LAK with a full core hole on r2SCAN geometries gives an O atom (of a hydroxyl; neighbours Ga at 1.89 Å (which has 5 O), Zn at 2.00 Å (4 O); H at 0.976 Å; 0.98 Å from the defect) at interstitial H (charge +1; as a hydroxyl; nearest metals Ga at 2.4 Å, Zn at 2.6 Å, Ga at 2.7 Å, Ga at 3.3 Å and In at 3.4 Å) in amorphous mixed oxide of indium, gallium and zinc in the atomic proportions 1:2:1 (remark: such values missed their lab check; a learned potential made the glass) a defect-induced shift of the same atom's O K-edge onset of 2.41 eV and an O K-edge NEXAFS centroid shift referenced to the same atom without the defect of 1.01 eV.

r2SCAN with a full core hole predicts that an O atom (of a hydroxyl; neighbours Ga at 1.97 Å (which has 5 O), In at 2.15 Å (6 O), Zn at 2.21 Å (5 O); H at 0.997 Å; 1.0 Å from the defect) at interstitial H (charge +1; as a hydroxyl; nearest metals Zn at 2.5 Å, Ga at 2.6 Å, In at 2.6 Å, Ga at 2.8 Å and Ga at 2.8 Å) in amorphous mixed oxide of indium, gallium and zinc in the atomic proportions 1:4:1 (remark: such values missed their lab check; a learned potential made the glass; includes a lasting rearrangement of the glass) has a defect-induced shift of the same atom's O K-edge onset of 1.34 eV and an O K-edge NEXAFS centroid shift referenced to the same atom without the defect of 0.97 eV.